Computed values

At the LDA level, lanthanum yttrium chloride (LaYCl6) (P-6) (remark: doubtful) shows a hole mass (harmonic mean over directions) of 1.745 m_e.